Calculated properties

a Si dangling bond (backed by two Si and one O) near the interface of La-doped HfO2/SiO2 on Si(001), 0.5 Å into the Si from interface 1, the upper (001) face of Si against SiO2, total charge +1, reaction: Si-H → bare Si + H in a nearby bond by DFT-HSE06 (remark: one path at one site in one model; this method missed its lab check) → energy of the transition state relative to the neutral passivated site alone and a hole at the valence edge of Si 2.52 eV, energy of the final state relative to the neutral passivated site alone and a hole at the valence edge of Si 1.95 eV